Simulation summary

- bare wurtzite ZnO(10-10), ordered monolayer of the phosphonic acid C11H26NO3P (R-PO(OH)2 → RPO3H* + H*, R = 11-aminoundecyl, H* on a surface anion): rev-vdW-DF2 (remark: this kind of calculation missed its lab check; at one density or more, a proton has passed between the heads, so the equation gives their average form; at one density or more, protons moved, so the layer isn't quite the equation's product) packing density with the lowest energy per molecule (out of 2.39, 2.98 and 3.98) 2.98 molecules/nm²